We ran r²SCAN+rVV10 with HSE06 band edges on a bilayer with AlOCl on top of MoO3 (remark: this method failed a lab check: barrier for holes) and found that its ΔEv (bottom layer relative to the top layer) is -0.735 eV.
We ran r²SCAN+rVV10 with HSE06 band edges on a bilayer with HfSSe on top of W0.25Mo0.75S2 (remark: this method failed a lab check: barrier for holes) and found that its ΔEv (bottom layer relative to the top layer) is 0.0371 eV.
We ran r²SCAN+rVV10 with HSE06 band edges on a bilayer with WSeS on top of HfS3 (remark: this method failed a lab check: barrier for holes) and found that its ΔEv (bottom layer relative to the top layer) is -0.633 eV.
We ran r²SCAN+rVV10 with HSE06 band edges on a bilayer with ScOBr on top of PdSe2 (remark: this method failed a lab check: barrier for holes) and found that its ΔEv (bottom layer relative to the top layer) is 2.16 eV.
We ran r²SCAN+rVV10 with HSE06 band edges on a bilayer with W0.75Mo0.25Se2 on top of WSeS (remark: this method failed a lab check: barrier for holes) and found that its ΔEv (bottom layer relative to the top layer) is -0.601 eV.
When a bilayer with GaGeTe on top of MoSe2 is calculated with r²SCAN+rVV10 with HSE06 band edges (remark: this method failed a lab check: barrier for holes), the ΔEv (bottom layer relative to the top layer) is -0.253 eV.
When arsenene on GaSe is calculated with r²SCAN+rVV10 with HSE06 band edges (remark: this method failed a lab check: barrier for holes), the ΔEv (bottom layer relative to the top layer) is -0.670 eV.
We ran r²SCAN+rVV10 with HSE06 band edges on a bilayer with CdCl2 on top of phosphorene (remark: this method failed a lab check: barrier for holes) and found that its ΔEv (bottom layer relative to the top layer) is 3.54 eV.
When a bilayer with GaS on top of SnSe is calculated with r²SCAN+rVV10 with HSE06 band edges (remark: this method failed a lab check: barrier for holes), the ΔEv (bottom layer relative to the top layer) is 2.12 eV.
When LaOCl on SiH is calculated with r²SCAN+rVV10 with HSE06 band edges (remark: this method failed a lab check: barrier for holes), the ΔEv (bottom layer relative to the top layer) is 2.50 eV.
When a bilayer with BN on top of GeI2 is calculated with r²SCAN+rVV10 with HSE06 band edges (remark: this method failed a lab check: barrier for holes), the ΔEv (bottom layer relative to the top layer) is 0.448 eV.
When a bilayer with WSSe on top of PtSe2 is calculated with r²SCAN+rVV10 with HSE06 band edges (remark: this method failed a lab check: barrier for holes), the ΔEv (bottom layer relative to the top layer) is -0.563 eV.